Calculated properties

Q: What does harmonic transition-state theory on rev-vdW-DF2 give for the reaction MoCl2* → MoCl* + Cl* on Si-terminated Mo5Si3(110) (remark: this method missed its lab check on barriers; the barrier may be too low, as DFT didn't follow the whole path)?
A: The base-10 logarithm of the forward reaction rate constant in s⁻¹ at 200 °C is 0.5, the base-10 logarithm of the forward reaction rate constant in s⁻¹ at 300 °C is 2.8, the base-10 logarithm of the forward reaction rate constant in s⁻¹ at 400 °C is 4.4 and the log10 of the reverse reaction rate per site in s⁻¹ at unit coverages and 300 °C is 4.2.

Q: What does harmonic transition-state theory on optB88-vdW//rev-vdW-DF2 give for the reaction Ni(iPr-dad)2* → Ni(CH3CH(CH3)NCHCHNC(CH3)CH3)(iPr-dad)* + H* on Ni/Si-terminated NiSi(111) precovered with 1.3 N(CH3)2 per nm² (1.54 nm² cell, iPr-dad: 1,4-diisopropyl-1,4-diazabutadiene) (remark: the same calculation in rev-vdW-DF2 missed its lab check on clean surfaces' barriers; may be too fast, as any rise to the separated fragments isn't counted)?
A: The base-10 logarithm of the forward reaction rate constant in s⁻¹ at 200 °C is 4.9, the base-10 logarithm of the forward reaction rate constant in s⁻¹ at 300 °C is 6.4 and the base-10 logarithm of the forward reaction rate constant in s⁻¹ at 400 °C is 7.4.

Q: What does harmonic transition-state theory on rev-vdW-DF2 give for the reaction Ru(acac)* → Ru(CH3C(O)CHC(CH2)O)* + H* on Ru(10-11) (acac: acetylacetonate) (remark: this method missed its lab check on barriers; close to its periodic image, so may depend on the cell's size)?
A: The base-10 logarithm of the forward reaction rate constant in s⁻¹ at 200 °C is 11.9, the base-10 logarithm of the forward reaction rate constant in s⁻¹ at 300 °C is 12.1 and the base-10 logarithm of the forward reaction rate constant in s⁻¹ at 400 °C is 12.2.

Q: What does harmonic transition-state theory on optB88-vdW//rev-vdW-DF2 give for the reaction (CH3)2NNH2* → CH3N(CH2)NH2* + H* on Rh(111) precovered with 3.0 PF3 per nm² (1.01 nm² cell) (remark: the same calculation in rev-vdW-DF2 missed its lab check on clean surfaces' barriers; the barrier may be too high, as the path starts above the reactants' lowest state; the layer rearranges into a higher form than its reference, and a lower one may exist; may be too fast, as any rise to the separated fragments isn't counted)?
A: The base-10 logarithm of the forward reaction rate constant in s⁻¹ at 200 °C is 1.6, the base-10 logarithm of the forward reaction rate constant in s⁻¹ at 300 °C is 3.7 and the base-10 logarithm of the forward reaction rate constant in s⁻¹ at 400 °C is 5.2.

Task: estimate the harmonic transition-state theory on optB88-vdW//rev-vdW-DF2 result for the reaction Zr(CH3)F3* → ZrF3* + CH3* on Al-terminated D023-ZrAl3(110) (remark: the same calculation in rev-vdW-DF2 missed its lab check on barriers).
Answer: base-10 logarithm of the forward reaction rate constant in s⁻¹ at 200 °C 3.1, base-10 logarithm of the forward reaction rate constant in s⁻¹ at 300 °C 5.0, base-10 logarithm of the forward reaction rate constant in s⁻¹ at 400 °C 6.3 and log10 of the reverse reaction rate per site in s⁻¹ at unit coverages and 300 °C 8.5

Task: estimate the harmonic transition-state theory on r2SCAN+rVV10//rev-vdW-DF2 result for the reaction cyclo[CCCHCHCH]* → CHCHCHCC* on Al/Cu-terminated η2-CuAl(001) (axes b < c < a) (remark: the same calculation in rev-vdW-DF2 missed its lab check on barriers).
Answer: base-10 logarithm of the forward reaction rate constant in s⁻¹ at 200 °C -5.9, base-10 logarithm of the forward reaction rate constant in s⁻¹ at 300 °C -2.5 and base-10 logarithm of the forward reaction rate constant in s⁻¹ at 400 °C -0.2

Task: estimate the harmonic transition-state theory on r2SCAN+rVV10//rev-vdW-DF2 result for the reaction SiI3N(CH3)2* → SiI2N(CH3)2* + I* on Si-terminated ZrSi2(021) (axes c < a < b) (remark: the same calculation in rev-vdW-DF2 missed its lab check on barriers).
Answer: base-10 logarithm of the forward reaction rate constant in s⁻¹ at 200 °C 11.2, base-10 logarithm of the forward reaction rate constant in s⁻¹ at 300 °C 11.4, base-10 logarithm of the forward reaction rate constant in s⁻¹ at 400 °C 11.5, log10 of the reverse reaction rate per site in s⁻¹ at unit coverages and 300 °C -4.2 and base-10 logarithm of the reactive sticking coefficient at 300 °C 0.0

Task: estimate the harmonic transition-state theory on RPBE//rev-vdW-DF2 result for the reaction Si3H8* → SiH3SiH2SiH2* + H* on Si-terminated MnP-type RhSi(011) (axes b < a < c) precovered with 10.1 F per nm² (slab cell with a surface area of 1.58 nm²) (remark: the surface itself rearranges; the layer rearranges into a lower form than its reference; the layer has a lower arrangement that the search missed; counts from the reactant's rearranged layer; may include a further rebuilding of the surface; a lower path, on which other bonds change too, may exist; the barrier may be too low, as DFT didn't follow the whole path; DFT didn't follow the whole path; the reactant is unbound in this method, so this means little).
Answer: base-10 logarithm of the forward reaction rate constant in s⁻¹ at 200 °C 7.9, base-10 logarithm of the forward reaction rate constant in s⁻¹ at 300 °C 8.7 and base-10 logarithm of the forward reaction rate constant in s⁻¹ at 400 °C 9.3

Task: estimate the harmonic transition-state theory on r2SCAN+rVV10//rev-vdW-DF2 result for the reaction Ir(acac)3* → Ir(CH3C(O)CC(CH3)O)(acac)2* + H* on Ir(211) precovered with 5.5 CH3 per nm² (1.82 nm² cell, acac: acetylacetonate) (remark: the same calculation in rev-vdW-DF2 missed its lab check on clean surfaces' barriers; may be too fast, as any rise to the separated fragments isn't counted).
Answer: base-10 logarithm of the forward reaction rate constant in s⁻¹ at 200 °C 4.7, base-10 logarithm of the forward reaction rate constant in s⁻¹ at 300 °C 6.2 and base-10 logarithm of the forward reaction rate constant in s⁻¹ at 400 °C 7.3

Task: estimate the harmonic transition-state theory on r2SCAN+rVV10//rev-vdW-DF2 result for the decomposition of surface-bound CHCCHCHC to surface-bound CCHCHC and CH on aluminum-terminated Ni2Al3(10-11) (remark: the same calculation in rev-vdW-DF2 missed its lab check on barriers).
Answer: base-10 logarithm of the forward reaction rate constant in s⁻¹ at 200 °C 0.2, base-10 logarithm of the forward reaction rate constant in s⁻¹ at 300 °C 2.5, base-10 logarithm of the forward reaction rate constant in s⁻¹ at 400 °C 4.1 and log10 of the reverse reaction rate per site in s⁻¹ at unit coverages and 300 °C -6.1

Task: estimate the harmonic transition-state theory on r2SCAN+rVV10//rev-vdW-DF2 result for MoO2Br2(ads) → MoO2Br(ads) + Br(ads) on Mo(321) at a H precoverage of 10.8 nm⁻² (slab cell with a surface area of 1.11 nm²) (remark: the same calculation in rev-vdW-DF2 missed its lab check on clean surfaces' barriers; it may split as it lands; a ligand has nearly left the adsorbed molecule; the layer rearranges into a higher form than its reference, and a lower one may exist; may be too fast, as any rise to the separated fragments isn't counted).
Answer: base-10 logarithm of the forward reaction rate constant in s⁻¹ at 200 °C 10.2, base-10 logarithm of the forward reaction rate constant in s⁻¹ at 300 °C 10.5 and base-10 logarithm of the forward reaction rate constant in s⁻¹ at 400 °C 10.7

Task: estimate the harmonic transition-state theory on rev-vdW-DF2 result for the reaction SiICH3* → SiCH3* + I* on Si/Ti-terminated C54-TiSi2(131) (axes a < b < c) (remark: this method missed its lab check on barriers).
Answer: base-10 logarithm of the forward reaction rate constant in s⁻¹ at 200 °C 11.5, base-10 logarithm of the forward reaction rate constant in s⁻¹ at 300 °C 11.6, base-10 logarithm of the forward reaction rate constant in s⁻¹ at 400 °C 11.7 and log10 of the reverse reaction rate per site in s⁻¹ at unit coverages and 300 °C 3.3